Task: estimate the DFT-HSE06 result for monoclinic Sr<sub>2</sub>Sn<sub>3</sub>O<sub>8</sub> (C2/m, monoclinic).
Answer: theoretical bandgap 4.2 eV

Q: What does DFT-PBEsol give for SrN6 (Fddd) (remark: without LO-TO splitting)?
A: The highest Γ-point phonon frequency is 2169 cm⁻¹.

Task: estimate the vdW-DF result for alpha-magnesium sesquicarbide (-3.6% biaxial strain in the (001) plane).
Answer: atomic volume 13 A^3/atom

Q: What does DFT-PBEsol give for 2H-silicon carbide (+3% shear strain between [1-100] and [11-20])?
A: The E<sub>strained</sub> − E<sub>unstrained</sub> is 5.698 meV atom⁻¹ and the shear component of the stress tensor is 5.883 GPa.

Task: estimate the DFT-r2SCAN result for triclinic CaGa<sub>2</sub>S<sub>3</sub>Se (P1, triclinic).
Answer: formation enthalpy -1.2 eV/atom

Task: estimate the DFT-PBEsol result for monoclinic ordered Ta<sub>0.5</sub>Nb<sub>0.5</sub>Co<sub>5</sub> (C2/m, monoclinic).
Answer: TaCo<sub>5</sub>–NbCo<sub>5</sub> mixing energy (Cmmm endmembers as reference) 0.098 meV atom⁻¹, Poisson's ratio from the Hill-averaged bulk and shear moduli 0.297, longitudinal wave velocity of the polycrystalline aggregate 6.099 km s⁻¹, aggregate shear-wave velocity V<sub>S</sub> 3.278 km s⁻¹ and Debye temperature derived from elastic moduli 486.1 K

Task: estimate the DFT (LDA) result for Sc2SeSCl2 (Pmm2).
Answer: atomic volume 22 A^3/atom

Task: estimate the DFT (LDA) result for MgAs2O6 (P-31m).
Answer: G<sub>Hill</sub> 91.21 GPa, Young's modulus (Voigt–Reuss–Hill average) 228.8 GPa, C<sub>11</sub> 379.6 GPa, C<sub>12</sub> 146.8 GPa and C<sub>13</sub> 62.68 GPa

Q: What does SCAN+rVV10 give for monoclinic InAlGaP<sub>3</sub> (Cc, monoclinic)?
A: The atomic volume is 22 A^3/atom.

Task: estimate the DFT-HSE06 result for monoclinic BaAg<sub>2</sub>SiS<sub>2</sub>Te<sub>2</sub> (C2, monoclinic) (+1.6% biaxial strain in the (001) plane).
Answer: atomic volume 29 A^3/atom

Task: estimate the CAM-B3LYP result for Pb2LaTaO6 (R-3).
Answer: atomic volume 16 A^3/atom

Task: estimate the rev-vdW-DF2 result for orthorhombic Mo<sub>2</sub>Ru (Cmme, orthorhombic).
Answer: theoretical bandgap 0.0 eV

Q: What does optB88-vdW give for ZnSiSb2 (I-42d) (remark: doubtful: the gap is so narrow that the bands may be inverted)?
A: The m<sub>e</sub>* is 0.02 m_0.

Task: estimate the DFT-PBEsol result for cubic perovskite BaNbO3 (Pm-3m).
Answer: bulk resistivity at room temperature 9 micro-ohm cm

Task: estimate the DFT-r2SCAN result for cubic Rb<sub>3</sub>SeO<sub>4</sub>H (P-43m, cubic).
Answer: static k value 6

Task: estimate the DFT-PBEsol result for Cd3ZnS4 (P3m1).
Answer: formation enthalpy -0.7 eV/atom